First-principles data

Formula  Symmetry  System  Theory  Remark  Result
Al5 Ga1(10-10) surface  P-3m1  9.9-Å-thick slab  r²SCAN+D3(BJ)  doubtful: it includes the strain energy of another functional's geometry  surface energy 1.21 J m-2
Pd1 Pt1 Sc2  P4/mmm  manganese substitutional on scandium, 1 of 16 replaced  DFT-r2SCAN  -  electronic density of states near the Fermi level (within about 0.4 eV) 0.580 states/eV per atom; DOS spin polarization near E<sub>F</sub> -1.15 %; total spin moment per cell 4.776 μB; max. atomic spin moment m<sub>s</sub> 4.406 μB